When the gas-phase dissociation MnCp(CO)(N2) → MnCp(CO) + N2 is calculated with r²SCAN-D4//ωB97X-D3(BJ) (remark: not checked against measurements; a ground state's spin is unsure), the bond dissociation energy at 0 K is 0.77 eV.